First-principles data

| compound | space group | case | theory | result |
|---|---|---|---|---|
| hexagonal YPt2In intermetallic | P63/mmc | (0001)-oriented surface, Y-terminated, with Pt beneath | r2SCAN | work function φ 2.2 eV |
| magnesia | - | pair made of Al replacing Mg and F replacing O | HSE06 | transition level (2+/0) above E_v 5.91 eV; transition level (2+/0) below E_c 0.63 eV |